First-principles data

Crystal & Method & Remark & 300 °C reverse rate constant per site at unit coverages, log10(k/s⁻¹) \\
\hline
the reaction AlCpCl2* → AlCl2* + (Cp)* on Al/Ru-terminated RuAl(110) & harmonic transition-state theory on optB88-vdW//rev-vdW-DF2 & the same calculation in rev-vdW-DF2 missed its lab check on barriers; a lower minimum than the products' lies just after the saddle & 10.5 \\
transfer of the cyclo-C(CHCH3)CHCHCHCH ligand from the Rh adatom of Rh(cyclo-C(CHCH3)CHCHCHCH)* to the Rh(100) surface & harmonic transition-state theory on r2SCAN+rVV10//rev-vdW-DF2 & the same calculation in rev-vdW-DF2 missed its lab check on barriers; DFT didn't follow the whole path & 6.2 \\